First-principles data

r2SCAN on HSE06 geometries gives Ga on P's site in zinc-blende GaP (space group F-43m) (charge -1, spin 1/2, about Cs symmetry) a net spin on all the Ga atoms of 0.64 electrons and a net spin on all the P atoms of 0.36 electrons.
r2SCAN + T-matrix and Boltzmann transport predicts that a substitutional germanium impurity at the zinc site (Ge_Zn) in zinc-blende ZnSe (space group F-43m, No. 216) (defects of charge +2 at 1 × 10²⁰ cm⁻³, no scattering by free electrons or holes) (remark: this method missed its lab check on dopants that give free carriers; the change in the bonds probably reaches beyond the atoms calculated) has a mean phonon-defect scattering rate from the mass change alone (0.5 THz) of 0.00023 ns⁻¹, a mean phonon-defect scattering rate from the mass change alone (1 THz) of 0.0054 ns⁻¹, a mean phonon-defect scattering rate from the mass change alone (1.5 THz) of 0.062 ns⁻¹, a mean phonon-defect scattering rate from the mass change alone (2 THz) of 0.49 ns⁻¹ and a mean phonon-defect scattering rate from the mass change alone (3 THz) of 0.64 ns⁻¹.
r2SCAN+rVV10 gives HBr on the clean rutile GeO2(110) surface (coverage 0.93 per nm², reacted: split into Br (on Ge) and H (on O), 1 Br-H bond opened) a shortest bond from adsorbate Br to surface Ge of 2.40 Å, a shortest bond from adsorbate H to surface O of 0.99 Å and a shortest hydrogen bond (O-H···Br, from the surface's H to the acceptor) of 2.30 Å.
RPBE on r2SCAN geometries predicts that Pd_Ta substitutional defect in amorphous Cu50Ta50 (site-averaged) (remark: not checked against measurements; a learned potential made the glass; only 2 sites gave a value; sites were chosen for an easy hop of the host's atom) has a binding energy to a neighbouring Ta vacancy (positive if they attract) of -0.08 eV and a barrier to hop into a neighbouring Ta vacancy of 0.60 eV.
HSE06 gives N_O with added H near the a-HfO2/a-In3GaZn2O8 interface (in the amorphous In3GaZn2O8, 2.6 Å away from interface 1) (remark: one site in one model; the passivant doesn't stay bonded at the defect; a nearby site is lower; a lower state of another sort isn't counted; includes a wider rearrangement of the stack; this method missed its lab check) a transition level above valence band of amorphous In3GaZn2O8 (+6/+5) of 1.07 eV.
HISS gives C on O's site near the interface of amorphous SiO2 on amorphous InGaZnO4 (model 2) (6.6 Å into the amorphous InGaZnO4 from interface 1) (remark: one site in one model; shallow levels aren't counted; includes a wider rearrangement of the stack) a stable charge with the Fermi level at the VBM of amorphous InGaZnO4 of 6 e.
rev-vdW-DF2 predicts that the band of the rock of CH3 bonded to Si (mixed with the antisymmetric Si-C stretch of CH3 bonded to Si; the 2nd highest in wavenumber of 3 such; 2 modes per cell) at the reacting site before the step O-SiMe3* + MgCp2 → O-Mg(C5H5)* + Si(C5H5)Me3 (earlier: SiMe3(NMe2) binds at O-H and loses NMe2 as HNMe2) on α-cristobalite SiO2(101) with 4.9 single silanols per nm² (1.6 nm² cell) (remark: such values missed their lab check in r2SCAN+rVV10) has a harmonic wavenumber (intensity-weighted mean) of 748 cm-1.
r2SCAN predicts that Y at the coincidence interface of Cu(111) with N-terminated TiN(111) (one solute atom per 0.66 nm², matched at 4:3 surface cells, rotated by 30°, TiN strained by -2.4% and -2.4%) (remark: not checked against measurements; an idealized interface, with no sites tried inside the TiN; may depend strongly on the coverage; the two sides sheared, so it depends on the coverage) has a segregation energy from a substitutional site in bulk Cu (negative if bound) (most stable site) of -2.36 eV.
harmonic transition-state theory on RPBE//rev-vdW-DF2 predicts that the Al(CH3)Cl2* → Al(CH3)Cl* + Cl* step on a θ-CuAl2(101) slab with mixed Al/Cu termination has a log10 of the forward rate constant in s⁻¹ (200 °C) of 13.0, a log10 of the forward rate constant in s⁻¹ (300 °C) of 13.1, a log10 of the forward rate constant in s⁻¹ (400 °C) of 13.1, a log10 of the backward rate constant in s⁻¹ (300 °C, per site at unit coverages) of 12.4 and a log10 of the reaction probability per collision from the gas (300 °C) of -0.1.
DD-PBE0 on HSE06 geometries predicts that a substitutional boron impurity at the gallium site paired with a substitutional oxygen impurity at the arsenic site (B_Ga–O_As) in zinc-blende GaAs (space group F-43m, No. 216) (charge 0, spin 1/2, about C3v symmetry, nucleus: Ga with 4 As at 2.45 to 2.47 Å, 3.61 Å from the atom with the most spin, mean of 3 alike) (remark: this charge is never the stable one; the isotropic part lacks core polarization) has an isotropic ⁶⁹Ga hyperfine coupling a of 294 MHz and an axial ⁶⁹Ga hyperfine coupling b (A∥ = a + 2b) of 7.59 MHz.
r2SCAN on r2SCAN+rVV10 geometries predicts that the adsorbed product of the step O-Hf(NEtMe)3* + H2O → O-Hf(NEtMe)2(OH)* + HNEtMe (earlier: Hf(NEtMe)4 binds at O-H and loses NEtMe as HNEtMe) on amorphous HfO2 surface at a coverage of 6.7 OH per nm² (surface concentration Γ = 0.84 nm⁻²) (remark: one small patch, and a learned potential made the glass; the product may have lower forms) has a shift of the vacuum level by the adsorbate (relative to the adsorbate-free surface) of 0.31 eV.
r2SCAN gives the fluorine-on-oxygen substitutional defect in InGaZnO4 (amorphous, low density, 5.53 g/cm³) (O site, originally CN = 3 with r(O–Ga) = 1.81, 1.90 Å and r(O–In) = 2.14 Å) (remark: a learned potential made the glass; not checked against measurements; one site in one model) a Fermi level, counted upwards from the conduction band minimum, at which the ion takes two electrons and parts into a neutral O vacancy and a distant ion (charge +1) of 0.54 eV.
BEEF-vdW on rev-vdW-DF2 geometries predicts that an ordered monolayer of the alcohol C8H18O (R-OH → RO* + ½ H2, R = octyl) on bare Ir(111) substrate (3.93 molecules per square nanometre, with 1 in the computational cell) (remark: this kind of calculation missed its lab check; such changes were mostly too negative) has a change in work function on coating of -1.06 eV.
r2SCAN-D4//ωB97X-D3(BJ) predicts that the gas-phase formation of PtClF5 and HF from PtF6 and HCl by protonolysis (remark: the same calculation in ωB97M-V missed its lab check on activation energies; strong spin-orbit coupling is left out) has a transition-state enthalpy at 298 K (relative to the separated reactants, triplet path, step 1 of 2) of -24.2 kJ/mol.
DD-RSH-CAM gives a substitutional manganese impurity at the arsenic site (Mn_As) in α-As2Te3 (space group C2/m, No. 12) (4i lattice site, nearest-neighbour shell of 6 Te atoms, mean separation 2.88 Å) (remark: a further charge may be stable; this method missed its lab check) a highest stable charge of 0.00 e and a lowest stable charge of -1 e.
r2SCAN gives a Ga vacancy near the interface of HfO2 on GaN(0001) (6.1 Å into the GaN from interface 1, the Ga face, (0001), of GaN against HfO2, at a site bonded to 4 N) (remark: one site in one model; shallow levels aren't counted; the defect moves or rebonds away from this site) a stable charge with the Fermi level at the VBM of GaN of 3 e and a stable charge with the Fermi level at the CBM of GaN of -3 e.
r2SCAN predicts that an As dangling bond (backed by two Ga and one Al) with added SH near the interface of Al2O3 on As-terminated GaAs(001) (in the GaAs layer, 1.0 Å from its lower arsenic-terminated (001) boundary with Al2O3 (interface 2)) (remark: one site in one model; the passivant also bonds to other atoms; this method missed its lab check) has a S-H bond length (charge state 0) of 1.359 Å, a harmonic S-H stretch wavenumber (charge state 0) of 2424 cm-1, an anharmonic S-H stretch wavenumber (charge state 0) of 2251 cm-1, a harmonic S-D stretch wavenumber (charge state 0) of 1740 cm-1 and an anharmonic S-D stretch wavenumber (charge state 0) of 1652 cm-1.
r2SCAN gives Cl transport along the coincidence interface of Rh(111) with SiO2(0001) (α-quartz, O-terminated) (13:4 lattice match, 13.9° rotation, strains of -1.5% and -1.5% in SiO2) (remark: this method missed its lab check; an idealized interface; may depend on the cell's width; metastable, as the host can rebuild around the defect) a segregation energy from its most stable site in bulk Rh (negative if bound) of -3.31 eV.
rev-vdW-DF2//r2SCAN+rVV10 gives the reaction O-H* + O-Al(NMe2)2* → (O)2Al(NMe2)* + HNMe2 (later ligand exchange; following O-H* + Al(NMe2)3 → O-Al(NMe2)2* + HNMe2; the grafted Al is bonded to one O and one OH of the surface) on hydroxylated α-Al2O3(0001), with 15.3 bridging OH per nm² (1.37 nm² cell) (remark: not checked against measurements) a reaction energy (to the separated products) of 0.42 eV, a reaction energy (to the separated products, at the best site found) of -0.33 eV, a reaction energy (to the adsorbed products, before desorption) of -0.33 eV and a desorption energy of the gaseous product of 0.75 eV.
DD-r2SCAN predicts that a substitutional chlorine impurity at the oxygen site (Cl_O) in cubic Y2O3 (M_tot = 0 μ_B at q = +1, M_tot = 1 μ_B at q = 0) (remark: from an extrapolated curve; such barriers missed their lab check, and real ones can be far lower) has a classical capture barrier from the configuration-coordinate curves (electron capture at charge +1) of 0.00 eV and a Marcus capture barrier (electron capture at charge +1) of 0.00 eV.
transition-state theory on r2SCAN+rVV10 predicts that the reaction C2H2(g) → C2H2* (addition to dangling bonds; one C atom bonds to the bare site) at a bare C atom on otherwise H-terminated (110) face of diamond (with H bonded to a neighboring C, cell area 1.07 nm²) (remark: this method missed its lab check on barriers) has a log10 of the rate of crossing the barrier in s⁻¹ (from the gas at 1 Torr, per free site, 700 °C) of 1.3, a log10 of the rate of crossing the barrier in s⁻¹ (from the gas at 1 Torr, per free site, 900 °C) of 1.6 and a log10 of the rate of crossing the barrier in s⁻¹ (from the gas at 1 Torr, per free site, 1100 °C) of 1.9.
RPBE at r2SCAN's lattice gives Ta on Hf's site next to interstitial H in HfZrO4 (space group Pc) (polar orthorhombic phase, Hf and Zr in alternate (001) planes, charge -1, C1 symmetry) a bond length H-Ta (at the defect) of 1.832 Å.
harmonic transition-state theory on optB88-vdW//rev-vdW-DF2 predicts that AlBrCl3* → AlBrCl2* + Cl* over the clean Al-terminated D023-ZrAl3(110) surface (remark: the same calculation in rev-vdW-DF2 missed its lab check on barriers; only an estimate, as no saddle converged; a reactant or product has no intact minimum) has a log10 of the backward rate constant in s⁻¹ (300 °C, per site at unit coverages) of 8.5.
HSE06 ΔSCF on r2SCAN+rVV10 geometries gives a C atom (bonded to 3 H and Ga, and to Zr of the surface) of intact adsorbed GaMe3 on bare monoclinic ZrO2(-111) (coverage 0.75 per nm²) (remark: not checked against measurements) a core-level C 1s binding-energy shift (relative to C bonded to 3 H and Ga in gaseous GaMe3) of -1.02 eV.